Computed values

When a Ga atom (bonded to 4 O and 1 H; to 5 O without the defect; 1.77 Å from the defect) at an O vacancy holding two H (charge 0; as two H on metals; the missing O was bonded to 1 In, 1 Ga and 1 Zn; nearest metals Zn at 2.1 Å, Ga at 2.2 Å, In at 2.6 Å, Ga at 2.8 Å and Zn at 3.1 Å) in amorphous indium gallium zinc oxide with an atomic ratio of In:Ga:Zn = 1:4:1 is calculated with LAK on r2SCAN geometries (remark: such values missed their lab check; a learned potential made the glass), the quadrupole coupling C_Q of ⁷¹Ga is 11.2 MHz.
We ran r2SCAN with semicore states on a Ga atom (bonded to 4 O at 1.83 to 1.88 Å) (the higher in coupling of 2 such) in am-Ga2O3 (pristine structure from quench run 6) (remark: such values missed their lab check; a learned potential made the glass) and found that its quadrupole coupling C_Q of ⁷¹Ga is 11.2 MHz.
We ran LAK on r2SCAN geometries on a Ga atom (bonded to 5 O; 2.48 Å from the defect) at interstitial H (charge +1; as a hydroxyl; nearest metals Ga at 2.5 Å, Ga at 2.6 Å, In at 2.8 Å, Ga at 2.8 Å and Ga at 2.8 Å) in amorphous In-Ga mixed oxide with a molar In-to-Ga ratio of 1:5 (remark: such values missed their lab check; a learned potential made the glass; includes a lasting rearrangement of the glass) and found that its quadrupole coupling C_Q of ⁷¹Ga is -15.0 MHz.
When a Ga atom (bonded to 4 O; 2.62 Å from the defect) at interstitial H (charge +1; as a hydroxyl; nearest metals Ga at 2.4 Å, Ga at 2.6 Å, Zn at 2.6 Å, Ga at 2.6 Å and Zn at 3.2 Å) in amorphous Ga-Zn mixed oxide with a molar Ga-to-Zn ratio of 2:1 is calculated with DFT (r2SCAN) (remark: such values missed their lab check; a learned potential made the glass), the quadrupole coupling C_Q of ⁷¹Ga is 25.3 MHz and the field-gradient asymmetry η is 0.64.
When a Ga atom (bonded to 4 O; 2.85 Å from the defect) at an O vacancy holding one H (charge +1; as H on metal; the missing O was bonded to 3 Ga; nearest metals Ga at 1.8 Å, Ga at 2.1 Å, Ga at 2.9 Å, Ga at 3.1 Å and Ga at 3.7 Å) in amorphous Ga-Zn mixed oxide with a molar Ga-to-Zn ratio of 5:1 is calculated with LAK on r2SCAN geometries (remark: such values missed their lab check; a learned potential made the glass; includes a lasting rearrangement of the glass), the quadrupole coupling C_Q of ⁷¹Ga is -28.8 MHz.